## 4H-carborundum, S–B complex (S(C)–B(C)), 4H polytype, charge 0, spin 1/2, on the hexagonal site of C and the quasi-cubic site of C, about C1 symmetry, nucleus: C with 4 Si at 1.84 to 1.89 Å, 1.84 Å from the atom with the most spin
PBEsol on HSE06 geometries results
remark: probably depends on the cell's size
carbon-13 contact hyperfine coupling: 33.1 MHz
¹³C anisotropic hyperfine parameter b (A∥ = a + 2b): 0.66 MHz
atomic spin population (Voronoi partitioning): 0.025 electrons